Compound  Space group  Theory  Result
Ga4O2(C3N6)(CN2)  Cc  r2SCAN+rVV10  theoretical least direct gap 3.77 eV
CrSeI  Pmmn  HSE06  theoretical least direct gap 1.06 eV
Cs3InBi2  Ibam  r2SCAN+rVV10  theoretical least direct gap 0.49 eV
LiScSi  F-43m  HSE06  theoretical least direct gap 1.28 eV
Cs4Zn3CrO8  P-4  HSE06  theoretical least direct gap 2.39 eV; theoretical band gap with spin-orbit coupling 2.28 eV
CuMnRhO4  Imma  HSE06+D3  theoretical least direct gap 1.05 eV; density 6.59 g/cm³
RbTlI2Br2  Pnna  HSE06  theoretical least direct gap 2.55 eV; density 4.10 g/cm³; energy above competing phases 1 meV/atom
CsLiGe2  Fd-3m  HSE06  theoretical least direct gap 0.97 eV; theoretical band gap with spin-orbit coupling 0.97 eV
Ca6La4Y2O15  C2/m  r²SCAN  theoretical least direct gap 3.97 eV
Co3AuO6  P-1  r2SCAN+U  theoretical least direct gap 1.07 eV
Cd2Zn5Fe2S10  P-4  HSE06  theoretical least direct gap 1.95 eV
vanadium dioxide  Pmn2_1  r2SCAN+U  theoretical least direct gap 0.94 eV